First-principles data

Q: What does MACE-MPA-0 (machine-learned potential) give for rhombohedral CrTaC2 in No. 166?
A: The frequency of the lowest Γ-point optical mode (negative values denote imaginary frequencies) is 54.43 cm-1.

Q: What does PBE+D3(BJ) give for rhombohedral InGaSSe in No. 160?
A: The frequency of the lowest Γ-point optical mode (negative values denote imaginary frequencies) is 52.22 cm-1.

Q: What does PET-OMat-S (machine-learned potential) give for hexagonal HfTiSbP in No. 186?
A: The frequency of the lowest Γ-point optical mode (negative values denote imaginary frequencies) is 76.18 cm-1.

Task: estimate the PET-OMat-S+D3(BJ) (machine-learned potential) result for PbSiN2 in P3m1.
Answer: frequency of the lowest Γ-point optical mode (negative values denote imaginary frequencies) 121.3 cm-1

Task: estimate the PET-OMat-S (machine-learned potential) result for HfZr2CN2 in P-3m1.
Answer: frequency of the lowest Γ-point optical mode (negative values denote imaginary frequencies) 101.5 cm-1

Task: estimate the MACE-MPA-0+D3(BJ) (machine-learned potential) result for monoclinic As4S3Se3 in No. 8.
Answer: frequency of the lowest Γ-point optical mode (negative values denote imaginary frequencies) 22.59 cm-1

Task: estimate the rev-vdW-DF2 result for a 2D form of hexagonal BN in No. 187 (2 monolayers).
Answer: frequency of the lowest Γ-point optical mode (negative values denote imaginary frequencies) 31.72 cm-1

Q: What does SevenNet-0 (machine-learned potential) give for orthorhombic Ru5Pt in No. 59?
A: The frequency of the lowest Γ-point optical mode (negative values denote imaginary frequencies) is -89.45 cm-1.

Task: estimate the EAM (force field) result for orthorhombic TiTaWMo in No. 35.
Answer: frequency of the lowest Γ-point optical mode (negative values denote imaginary frequencies) 69.47 cm-1

Q: What does DFT-LDA give for monoclinic TiSnSe4 in No. 10?
A: The frequency of the lowest Γ-point optical mode (negative values denote imaginary frequencies) is 51.83 cm-1.

Q: What does PET-OMat-S (machine-learned potential) give for ScMnNi2P2 in Pmc21?
A: The frequency of the lowest Γ-point optical mode (negative values denote imaginary frequencies) is 122.3 cm-1.

Task: estimate the SevenNet-0 (machine-learned potential) result for HfTiC in R3m.
Answer: frequency of the lowest Γ-point optical mode (negative values denote imaginary frequencies) 186.1 cm-1

Q: What does PET-OMat-S (machine-learned potential) give for ZrTi5N6 in C2/m?
A: The frequency of the lowest Γ-point optical mode (negative values denote imaginary frequencies) is 141.0 cm-1.

Q: What does DFT (PBE) give for monoclinic LiAg3Cl4 in No. 12?
A: The frequency of the lowest Γ-point optical mode (negative values denote imaginary frequencies) is 36.14 cm-1.

Task: estimate the PBE+D3(BJ) result for rhombohedral InGaSe2 in No. 160.
Answer: frequency of the lowest Γ-point optical mode (negative values denote imaginary frequencies) 48.12 cm-1

Q: What does PET-OMAD-S+D3(BJ) (machine-learned potential) give for monoclinic Bi2InSb3Te9 in No. 8?
A: The frequency of the lowest Γ-point optical mode (negative values denote imaginary frequencies) is 39.46 cm-1.